DFT results

compound; space group; system; method; remark; result
vacant O site in amorphous InGaZnO4 (3 K/ps quench); -; mean across sites; DD-PBE0 + transition-state theory with r²SCAN prefactors; "a learned potential made the glass; not checked against measurements; in r2SCAN it would probably ionise first at most sites; a larger cell would probably lower r2SCAN's barrier at most sites"; "log10 of the lowest-barrier hop's rate per second (charge 0, the vacancy moves, at 100 °C) -10.3; log10 of the lowest-barrier hop's rate per second (charge 0, the vacancy moves, at 250 °C) -3.3; log10 of the lowest-barrier hop's rate per second (charge 0, the vacancy moves, at 400 °C) 0.5"
Mo_1 on clean GaN(10-10); -; unreacted with the surface; DFT (PBEsol); the same calculation in r2SCAN+rVV10 missed its lab check; binding energy against the free atom (positive if bound) 3.34 eV
Zr5Sn3Si; P6_3/mcm, no. 193; r2SCAN-optimized geometry; HSE06 hybrid DFT; -; "ballistic conductance per area (across the (0001) plane) 0.406 ×10¹⁵ S/m²; ballistic conductance per area (across the (10-10) plane) 0.242 ×10¹⁵ S/m²; ballistic conductance per area (across the (11-20) plane) 0.248 ×10¹⁵ S/m²; ballistic conductance per area (across the (10-11) plane) 0.371 ×10¹⁵ S/m²"
amorphous SiO2 surface at a coverage of 4.1 OH per nm²; -; "O atom (in C4H11O3Si; bonded to H and Si; donating an H bond to O) of the adsorbed product of the step O-Si(OEt)3* + H2O → O-Si(OH)(OEt)2* + EtOH (earlier: Si(OEt)4 binds at O-H and loses OEt as EtOH), adsorbed at an areal density of 0.69/nm²"; r²SCAN ΔSCF on r²SCAN+rVV10 geometries; "not checked against measurements; one small patch, and a learned potential made the glass; the surface is metastable, as it has a lower form; the product may have lower forms"; "core-level O 1s binding-energy shift (relative to O bonded to 2 H in gaseous H2O) -1.92 eV; initial-state part of the O 1s shift (relative to O bonded to 2 H in gaseous H2O) 0.17 eV; final-state (screening) part of the O 1s shift (relative to O bonded to 2 H in gaseous H2O) -2.09 eV"
the aqueous conversion of [Ce(NO3)(OH)(H2O)6]⁺ (distorted tricapped trigonal prismatic, doublet, ligand bound by 2 O) to [Ce(NO3)(OH)(H2O)4]⁺ (pentagonal bipyramidal, doublet, ligand bound by 2 O); -; "balanced by liquid water; ligand, in any protonation state: nitrate"; PBE0-D3(BJ)/SMD//B3LYP-D4 with no outer waters; not checked against measurements; standard Gibbs energy change at 25 °C 0.8 kJ/mol
silicon (Si); -; complex formed by the vacancy and zinc at a substitutional site, charge -2, spin 1, about C3v symmetry, nucleus: Zn with 3 Si at 2.38 Å, part of the defect, 3.58 Å from the atom with the most spin; DD-PBE0 on HSE06 geometries; the isotropic part lacks core polarization; "isotropic ⁶⁷Zn hyperfine coupling a -5.87 MHz; axial ⁶⁷Zn hyperfine coupling b (A∥ = a + 2b) -0.65 MHz"
gas-phase ion-pair formation e⁻ + Se(SiMe3)Cl → Se(SiMe3)⁺ + Cl⁻ + e⁻; -; -; PBE0-D3(BJ)//ωB97X-D3(BJ); not checked against measurements; thermochemical threshold energy at 0 K 7.52 eV
amorphous 3:1:2 indium-gallium-zinc oxide; -; "O atom (bonded to 3 In and 1 Ga; to 2 In and 1 Ga without the defect; 2.72 Å from the defect) at an O vacancy holding one H (charge +1; as H on metal; the missing O was bonded to 4 In; nearest metals In at 2.0 Å, In at 2.3 Å, In at 2.4 Å, In at 2.4 Å and In at 3.4 Å)"; r2SCAN meta-GGA; "not checked against measurements; a learned potential made the glass; the structure isn't a minimum in HSE06; includes a lasting rearrangement of the glass; without the cell's charged background, about 0.2 eV higher per unit of positive charge; with the core hole its sign may differ"; "initial-state O 1s binding-energy shift (relative to its element's mean in the defect-free film) 0.65 eV; initial-state O 1s binding-energy shift (relative to the same atom without the defect) 0.19 eV"
the reaction HCOOH* + F* → HCOO* + HF* on Mo(110) precovered with 10.7 F per nm²; -; 1.12 nm² cell; optB88-vdW//rev-vdW-DF2; "the same calculation in rev-vdW-DF2 missed its lab check on clean surfaces' barriers; the layer rearranges into a higher form than its reference, and a lower one may exist; the layer has a lower arrangement that the search missed"; activation barrier from the separately adsorbed reactants 0.55 eV
additional lithium atom in the amorphous Zr2Al2O7 matrix; -; defect charge 0, ensemble average over cells; HSE06 on r²SCAN geometries; "not checked against measurements; a learned potential made the glass; a lower path may be missing; charge or spin leaves the guest in some cells"; barrier to migrate 10 Å from its lowest site 1.87 eV
sinoite (disilicon dinitride oxide); -; complex formed by a missing silicon atom and substitutional fluorine on the oxygen site, charge -1, spin 1, about C1 symmetry, nucleus: N with 2 Si at 1.64 to 1.65 Å, 3.1 Å from the atom with the most spin; HSE06 hybrid DFT; -; "principal ¹⁴N hyperfine value (smallest in size) 19.3 MHz; principal ¹⁴N hyperfine value (middle in size) 19.5 MHz; principal ¹⁴N hyperfine value (largest in size) 30.5 MHz; core-polarization part of the isotropic ¹⁴N hyperfine coupling -3.42 MHz"
3-atom tungsten cluster supported on hydroxylated α-Al2O3(0001) bearing 15.3 bridging OH per square nanometre; -; most stable flat-lying geometry; r²SCAN+rVV10; the flat form isn't level; "shortest W-W distance within the cluster 2.28 Å; shortest distance to a surface O atom 2.16 Å; net Bader charge on the cluster 0.14 e; net Hirshfeld spin moment on the cluster 1.6 μB; adhesion energy against the free cluster frozen in this shape (positive if bound) 2.52 eV"